First-principles data

compound, case, functional, remark, result
pristine TiN(100), "RuO4 adsorbed on a full inhibitor layer of benzaldehyde (bound by benzaldehyde → benzaldehyde*; 2.2 per nm²), simulation cell cross-section 1.78 nm²", rev-vdW-DF2//r²SCAN+rVV10, not checked against measurements; its electronic state is in doubt, molecular adsorption energy (negative if bound) -5.41 eV
α-cristobalite SiO2(101) surface with 4.9 Cl atoms per nm², "tetrakis(ethylmethylamido)hafnium adsorbed, 1.63 nm² supercell, gas pressure 10 Pa", transition-state theory on optB88-vdW//r²SCAN+rVV10, not checked against measurements, "log10 of the equilibrium fractional coverage by the intact molecule, ignoring reactions (250 °C) -6.8"
amorphous HfO2 with 6.7 OH per 100 Å² of surface, "reaction O-H* + HfCpCl3 → O-HfCl3* + CpH (HfCpCl3 = trichloro(cyclopentadienyl)hafnium) at a full inhibitor layer of acetylacetone (enol) (bound by Hacac + OH* → C5H7O2* + H2O; 3.3 per nm²), less one molecule per cell,, 1.19 nm² supercell, gas pressure 10 Pa", transition-state theory on ωB97M-V//r²SCAN+rVV10, not checked against measurements; one patch of a glass that a learned potential made; with estimated vibrations, log10 of the rate constant of the reaction from the adsorbed state in s⁻¹ (250 °C) -1.5
"Cu2O(100) with 5.6 bridging OH per nm² (a model of copper's native oxide), carrying the product of Mo(cht)(CO)3 → Mo(cht)(CO)2* + CO", "reaction Mo(cht)(CO)2* + H2 → Mo(cht)(CO)(H2)* + CO, 1.43 nm² supercell, gas pressure 10 Pa", transition-state theory on r²SCAN+rVV10, not checked against measurements; an unconfirmed saddle; the adsorbed and transition states count from slightly different forms of the surface; with estimated vibrations, "log10 of the net rate per site in s⁻¹, ignoring competing reactions (150 °C) -11.3; log10 of the net rate per site in s⁻¹, ignoring competing reactions (250 °C) -8.1; log10 of the net rate per site in s⁻¹, ignoring competing reactions (350 °C) -5.9; log10 of the net rate per site in s⁻¹, ignoring competing reactions (450 °C) -4.4"
clean Ru(0001), "reaction Hf(NMe2)4 → Hf(NMe2)3* + NMe2* (Hf(NMe2)4 = tetrakis(dimethylamido)hafnium) at a full inhibitor layer of butylsilane (bound by SiH3(nBu) → SiC4H10* + H2; 6.3 per nm²), less one molecule per cell,, 1.57 nm² supercell, gas pressure 10 Pa", transition-state theory on rev-vdW-DF2//r²SCAN+rVV10, "not checked against measurements; a surface atom is drawn up, over an unknown barrier; from a constrained structure, not a true saddle; the final products' energy is unknown; the reference layer relaxed to a lower form; with estimated vibrations", "log10 of the net rate per site in s⁻¹, ignoring competing reactions (150 °C) -80.5; log10 of the net rate per site in s⁻¹, ignoring competing reactions (250 °C) -66.4; log10 of the net rate per site in s⁻¹, ignoring competing reactions (350 °C) -56.8"
a-MoO3 with 4.1 OH/nm² (Mo native oxide model), "reaction Ru(EtCp)2 → C14H17Ru* + H* (by C-H scission; Ru(EtCp)2 = bis(ethylcyclopentadienyl)ruthenium) at a full inhibitor layer of butylphosphonic acid (bound by BuPO3H2 + OH* → PC4H10O3* + H2O; 3.4 per nm²), simulation cell cross-section 1.46 nm²", optB88-vdW//r²SCAN+rVV10, "not checked against measurements; a structure isn't fully relaxed; from a constrained structure, not a true saddle; one patch of a glass that a learned potential made", "transition-state energy (relative to the separated reactants) 1.54 eV; activation barrier (from the adsorbed state) 2.60 eV; shift of the transition-state energy by the inhibitor (inhibited less uninhibited surface, each at its best site) 1.66 eV"
clean W(110), "reaction HfCp2Cl2 → C10H9Cl2Hf* + H* (by C-H scission; HfCp2Cl2 = dichlorobis(cyclopentadienyl)hafnium) at a full inhibitor layer of butanethiol (bound by BuSH → C4H9S* + ½ H2; 6.1 per nm²), less one molecule per cell,, simulation cell cross-section 1.48 nm²", r²SCAN+rVV10, "not checked against measurements; the inhibitors move aside, over an unknown barrier; the reference layer relaxed to a lower form", "transition-state energy (relative to the separated reactants) 1.94 eV; activation barrier (from the adsorbed state) 2.57 eV; shift of the transition-state energy by the inhibitor (inhibited less uninhibited surface, each at its best site) 4.27 eV; reaction energy (from the separated reactants to the adsorbed products) 0.99 eV"
clean Cu(111), "reaction Ru(tmm)(CO)3 → Ru(tmm)(CO)2* + CO* (Ru(tmm)(CO)3 = tricarbonyl(trimethylenemethane)ruthenium) at a full inhibitor layer of acetylacetone (enol) (bound by Hacac → C5H7O2* + ½ H2; 2.7 per nm²), 1.48 nm² supercell, gas pressure 10 Pa", transition-state theory on optB88-vdW//r²SCAN+rVV10, "not checked against measurements; from a constrained structure, not a true saddle; the inhibitors move aside, over an unknown barrier; the top may be a constrained point on the way into the layer; with estimated vibrations", "log10 of the rate constant of the reaction from the adsorbed state in s⁻¹ (250 °C) 2.1; log10 of the reverse rate constant in s⁻¹ (250 °C) 1.9; log10 of the forward rate per site in s⁻¹, ignoring the reverse reaction (250 °C) -7.5"
"amorphous Al2O3 with 7.2 OH per nm², carrying the product of Ru(chd)(CO)3 → Ru(chd)(CO)2* + CO", "reaction Ru(chd)(CO)2* + H2 → Ru(chd)(CO)2(H2) (which leaves the surface), 1.11 nm² cell", HSE06-D3(BJ)//r²SCAN+rVV10, not checked against measurements; one patch of a glass that a learned potential made; the saddle may be that of another motion; the slab has a lower form, activation barrier (from the adsorbed state) 0.71 eV; transition-state energy (relative to the separated reactants) 0.59 eV